Compound, Case, Functional, Remark, Thermochemical threshold energy at 0 K [eV]
gas-phase ion-pair formation e⁻ + MoOCl(NEtMe) → MoOCl⁻ + NEtMe⁺ (rearranged) + e⁻, -, ωB97M-V//ωB97X-D3(BJ), not checked against measurements; a ground state's spin is unsure, 6.99
the gas-phase dissociative ionization e⁻ + CF3CH2OCF2CHF2 → CF3CH2OCF2⁺ + CHF2 + 2 e⁻, "parent molecule: 1,1,2,2-tetrafluoroethyl 2,2,2-trifluoroethyl ether", r2SCAN-D4//ωB97X-D3(BJ), -, 11.31
gas-phase dissociative ionization e⁻ + MoO2Et → MoO2⁺ + C2H5 + 2 e⁻, -, r2SCAN-D4//ωB97X-D3(BJ), not checked against measurements, 11.65
reaction InOBr(g) + e⁻ → InBr⁺(g) + O(g) + 2e⁻, -, ωB97M-V//ωB97X-D3(BJ), not checked against measurements, 11.33
gas-phase ion-pair formation e⁻ + AsHMe2 → AsMe2⁺ + H⁻ + e⁻, -, B2GP-PLYP-D3(BJ)//ωB97X-D3(BJ), not checked against measurements, 10.29
gas-phase DEA reaction WO2Br2 + e⁻ → WOBr2 + O⁻, -, PBE0-D3(BJ)//ωB97X-D3(BJ), not checked against measurements; a ground state's spin is unsure, 5.50
gas-phase dissociative electron attachment e⁻ + InMe2(OiPr) → InMe2⁻ + OiPr, -, r2SCAN-D4//ωB97X-D3(BJ), not checked against measurements, 2.08
gas-phase dissociative electron attachment e⁻ + SiCl2(NCMe) → SiCl(NCMe)⁻ + Cl, NCMe: acetonitrile, B2GP-PLYP-D3(BJ)//ωB97X-D3(BJ), not checked against measurements, 2.63
the gas-phase dissociative ionization e⁻ + Sn(vinyl)2 → Sn(vinyl)⁺ + C2H3 + 2 e⁻, -, B2GP-PLYP-D3(BJ)//ωB97X-D3(BJ), not checked against measurements, 9.51
WSF2⁻ + F dissociation channel of electron attachment to an isolated WSF3 molecule, -, ωB97M-V//ωB97X-D3(BJ), not checked against measurements, 3.12
gas-phase dissociative electron attachment e⁻ + MoMeF2 → MoF2 + CH3⁻, -, r2SCAN-D4//ωB97X-D3(BJ), not checked against measurements, 2.64
the gas-phase ion-pair formation e⁻ + AlMe2Cl → AlMeCl⁺ + CH3⁻ + e⁻, -, PBE0-D3(BJ)//ωB97X-D3(BJ), not checked against measurements, 10.49
the gas-phase dissociative ionization e⁻ + InH3(NMe3) → InH2(NMe3)⁺ + H + 2 e⁻, -, ωB97M-V//ωB97X-D3(BJ), not checked against measurements, 8.61
BBr2⁻ + I dissociation channel of electron attachment to an isolated BBr2I molecule, -, B2GP-PLYP-D3(BJ)//ωB97X-D3(BJ), not checked against measurements, 1.88
reaction CuH(g) + e⁻ → Cu⁺(g) + H⁻(g) + e⁻, -, PBE0-D3(BJ)//ωB97X-D3(BJ), not checked against measurements, 9.96
dipolar dissociation (DD) channel e⁻ + AlH3(NH3) → H⁻ + [AlH2(NH3)]⁺ + e⁻ (gas phase), -, r2SCAN-D4//ωB97X-D3(BJ), not checked against measurements, 8.57
gas-phase dissociative ionization e⁻ + Si(NEtMe)(OMe)3 → Si(OMe)3 + NEtMe⁺ (rearranged) + 2 e⁻, -, PBE0-D3(BJ)//ωB97X-D3(BJ), not checked against measurements, 9.41
gas-phase dissociative ionization e⁻ + Si(NMe2)(OEt) → Si(OEt) + NMe2⁺ + 2 e⁻, -, r2SCAN-D4//ωB97X-D3(BJ), "not checked against measurements; a ground state's spin is unsure; the ion is taken intact, though it has a lower isomer", 12.33
"gas-phase dissociative electron attachment e⁻ + 1,4-C6H4(NH2)2 → C6H7N2⁻ (SMILES [NH]c1ccc(N)cc1) + H", "parent molecule: 1,4-diaminobenzene", CCSD(T)//ωB97X-D3(BJ), not checked against measurements, 2.41
gas-phase dissociative electron attachment e⁻ + SnMe3Et → SnMe3 + C2H5⁻, -, B2GP-PLYP-D3(BJ)//ωB97X-D3(BJ), not checked against measurements, 3.10
gas-phase dissociative ionization e⁻ + Si(vinyl)F3 → SiF3⁺ + C2H3 + 2 e⁻, -, B2GP-PLYP-D3(BJ)//ωB97X-D3(BJ), not checked against measurements, 13.70
gas-phase dissociative electron attachment e⁻ + 2-C5F8 → CF3CCCF2 + CF3⁻, parent molecule: octafluoro-2-pentyne, PBE0-D3(BJ)//ωB97X-D3(BJ), not checked against measurements, 1.74
dissociative ionization of gaseous YCl3(OH2) by electron impact to give YCl3 + H2O⁺ + 2 e⁻, -, B2GP-PLYP-D3(BJ)//ωB97X-D3(BJ), not checked against measurements, 13.69
gas-phase DEA reaction TiH4 + e⁻ → TiH3 + H⁻, -, CCSD(T)//ωB97X-D3(BJ), not checked against measurements, 1.66